Y3NbO7 (space group Cmcm) | PBE | enthalpy of formation: -3.36 eV atom⁻¹
trigonal CuZnO<sub>2</sub> (space group P3m1, No. 156) | LDA | enthalpy of formation: -1.08 eV atom⁻¹
monoclinic TiSn<sub>2</sub>S<sub>6</sub> (space group C2/m, No. 12), atomically thin sheet, 1L | PET-OMAD-S+D3(BJ) (machine-learned potential) | enthalpy of formation: -0.70 eV atom⁻¹
PtS2 (space group Pa-3) | LDA (remark: doubtful: it includes the strain energy of another functional's geometry) | enthalpy of formation: -0.33 eV atom⁻¹; vs lab value: PtS2 (P-3m1): formation enthalpy = -26 kcal/mol (298 K)
ReAg2Cl6 (space group R-3), sheet, 1 layer | r2SCAN (remark: doubtful: it includes the strain energy of another functional's geometry) | enthalpy of formation: -0.74 eV atom⁻¹
monoclinic ZnSnO<sub>3</sub> (zinc metastannate) (space group C2/m, No. 12) | PBEsol | enthalpy of formation: -1.60 eV atom⁻¹
monoclinic ordered Bi<sub>2</sub>S<sub>1.5</sub>Se<sub>1.5</sub> (space group C2/m, No. 12) | SevenNet-0+D3(BJ) (machine-learned potential) | enthalpy of formation: -0.44 eV atom⁻¹
Ta3Nb3C2N4 (space group Cm) | PET-OMat-S (machine-learned potential) | enthalpy of formation: -0.84 eV atom⁻¹
triclinic ordered Hf<sub>0.25</sub>Zr<sub>0.25</sub>Ti<sub>0.5</sub>O<sub>2</sub> (space group P1, No. 1) | PBE (remark: doubtful: it includes the strain energy of another functional's geometry) | enthalpy of formation: -3.18 eV atom⁻¹
orthorhombic ordered Ba<sub>0.5</sub>Sr<sub>0.5</sub>Hf<sub>0.5</sub>Ti<sub>0.5</sub>O<sub>3</sub> (space group Pmm2, No. 25) | r2SCAN | enthalpy of formation: -3.53 eV atom⁻¹
monoclinic ordered In<sub>0.5</sub>Ga<sub>0.5</sub>S<sub>0.75</sub>Te<sub>0.25</sub> (space group Cm, No. 8), atomically thin sheet, 1L | PET-OMAD-S+D3(BJ) (machine-learned potential) | enthalpy of formation: -0.43 eV atom⁻¹
cubic V<sub>4</sub>ON<sub>3</sub> (space group Pm-3m, No. 221) | PBEsol (remark: doubtful: it includes the strain energy of another functional's geometry) | enthalpy of formation: -1.48 eV atom⁻¹